Calculated properties

Hf substituting for W in amorphous Ta$_{40}$W$_{35}$Si$_{25}$, mean across local environments, one per site by r²SCAN (remark: not checked against measurements; a learned potential made the glass; only 1 site gave a value; sites were chosen for an easy hop of the host's atom) -> binding energy to a neighbouring W vacancy (positive if they attract) -0.27 eV, barrier to hop into a neighbouring W vacancy 1.89 eV, activation energy of the vacancy hop relative to W's own (barrier difference less binding) -0.61 eV
the gas-phase abstraction Co(EtCp)2 + CH3 → Co(cyclo[C(CH2CH2)CHCHCHCH])(EtCp) + CH4 by transition-state theory with Eckart tunneling on PW6B95-D3(BJ)//ωB97X-D3(BJ) (remark: not checked against measurements) -> log10 of the rate constant in cm³ molecule⁻¹ s⁻¹ (100 °C, high-pressure limit) -18.5, log10 of the rate constant in cm³ molecule⁻¹ s⁻¹ (200 °C, high-pressure limit) -17.6, log10 of the rate constant in cm³ molecule⁻¹ s⁻¹ (300 °C, high-pressure limit) -16.9, log10 of the rate constant in cm³ molecule⁻¹ s⁻¹ (400 °C, high-pressure limit) -16.4
reaction Al(N(CH3)2)I* → Al(N(CH3)2)* + I* on Al/Cu-terminated η2-CuAl(001) (axes b < c < a) by harmonic transition-state theory on optB88-vdW//rev-vdW-DF2 (remark: the same calculation in rev-vdW-DF2 missed its lab check on barriers) -> log10 of the forward rate constant in s⁻¹ (200 °C) 8.1, log10 of the forward rate constant in s⁻¹ (300 °C) 8.8, log10 of the forward rate constant in s⁻¹ (400 °C) 9.4, log10 of the backward rate constant in s⁻¹ (300 °C, per site at unit coverages) 9.6
amorphous Ga2O3, reaction Ga-O + H2S → Ga-SH + H-O of one molecule with one Ga-O bond, at one 1.88 Å bond picked as typical, with the attacked Ga bonded to 4 O, and the leaving O to 3 Ga at angles of 123° and 136° to the bond, in the product by r2SCAN+rVV10 (remark: a learned potential made the glass; other bonds change too; the molecule falls apart with no barrier) -> distance from the attacked Ga to the leaving O 3.62 Å, distance from the attacked Ga to the molecule's S 2.32 Å, distance from the molecule's S to the transferred H 3.12 Å, distance from the leaving O to the transferred H 0.98 Å
adsorbate-free Mo(110), F atom (bonded to C, and to Mo of the surface) of intact adsorbed CH3F, surface concentration Γ = 0.89 nm⁻² by r2SCAN on r2SCAN+rVV10 geometries -> Bader charge of F (ground state) -0.70 e, Bader charge of F (with the core hole, counting its charge) -0.05 e, adsorbate's gain of Bader electrons with the core hole (which overstates the charge transfer) 0.40
monoclinic HfO$_{2}$(001) hydroxylated to 7.6 bridged OH groups/nm², C atom (bonded to 2 O, and to O of the surface) of intact adsorbed CO2, surface concentration Γ = 0.95 nm⁻² by r2SCAN on r2SCAN+rVV10 geometries (remark: a bond of the surface opens) -> Bader charge of C (ground state) 2.25 e, Bader charge of C (with the core hole, counting its charge) 0.98 e, adsorbate's gain of Bader electrons with the core hole (which overstates the charge transfer) 0.95
substitutional H replacing one N atom in the outermost plane of the N-terminated ε-TaN(10$\bar{1}$1) surface, H off-centre in the vacancy, vacancy formation energy included by rev-vdW-DF2 -> height of H above the clean surface's top atoms 0.26 Å, displacement of H from the lattice site 1.70 Å, distance from H to the nearest Ta 1.96 Å, Bader charge of H -0.56 e, largest displacement of a host atom 0.16 Å
a regular Si-O bond near the interface of HfO2/nitrided SiO2 on Si(001), 1.4 Å into the amorphous SiO2 from interface 2, the first interface of SiO2 with HfO2, total charge 0, reaction: among the atoms of Si-O + a free H atom, a step that breaks Hf-O and Hf-O and forms Hf-O, Hf-O, Hf-O and O-H by LC-ωPBE + transition-state theory with a kT/h prefactor (remark: one path at one site in one model; a more direct path may be much lower; the path may cross electronic states; may include a change elsewhere in the stack; not checked against measurements) -> log10 of the zero-point-corrected forward rate per second (at 125 °C) -5.9, log10 of the zero-point-corrected forward rate per second (at 400 °C) 2.0
the reaction COH* → OH* + C* on Si-terminated HfSi(210) (axes b < c < a) by harmonic transition-state theory on r2SCAN+rVV10//rev-vdW-DF2 (remark: the same calculation in rev-vdW-DF2 missed its lab check on barriers) -> log10 of the forward rate constant in s⁻¹ (200 °C) 6.2, log10 of the forward rate constant in s⁻¹ (300 °C) 7.5, log10 of the forward rate constant in s⁻¹ (400 °C) 8.4
ZnO(10$\bar{1}$0) (wurtzite), hydroxylated, with 3.0 terminal OH/nm², 3.0 bridging OH/nm² and 3.0 H$_{2}$O/nm², surface O atom (bonded to H and Zn, and to Al of the adsorbate; accepting an H bond from O; 0.1 Å above the adsorbate-free surface's top heavy atom) beside the adsorbed product of the step O-H* + AlMe3 → O-AlMe2* + CH4, surface concentration Γ = 0.75 nm⁻² by r2SCAN+rVV10 (remark: the product may have lower forms) -> bond length O-H 0.97 Å, bond length O-Zn 1.98 Å, bond length O-Al (to the adsorbate) 1.88 Å, hydrogen-bond length from H to its acceptor (accepted from O) 2.00 Å
tetragonal (P42/nmc) ZrO2 with Ga on 6.25% of the cation sites and compensating vacancies on 1.56% of the O sites, clamped to the polar phase's (111) plane at -1% biaxial strain, in its own lowest orientation, one quasi-random Zr30Ga2O63 cell by PBEsol (remark: the same calculation in r2SCAN+rVV10 missed its lab check; the polar phase is strongly distorted) -> energy relative to the polar Pca21 film -10.4 meV per formula unit
short-circuited metal-insulator-metal stack (metal: Pt(111), insulator: wurtzite Al$_{0.67}$Sc$_{0.33}$N(0001)), 8 cation planes thick, ordered alloy with zigzag chains of the rarer cation, fcc Pt strained to fit the film, abrupt single-domain model, with Nb in place of the metal of the electrode's first plane at its top interface, polarized toward the top interface, planes counted from the interface that the polarization points away from by r2SCAN+rVV10 (remark: not checked against measurements; an electrode reconstructed) -> mean cation Bader charge in cation plane 1 2.23 e, mean cation Bader charge in cation plane 2 2.23 e, mean cation Bader charge in cation plane 3 2.22 e, mean cation Bader charge in cation plane 4 2.23 e, mean cation Bader charge in cation plane 5 2.23 e, mean cation Bader charge in cation plane 6 2.23 e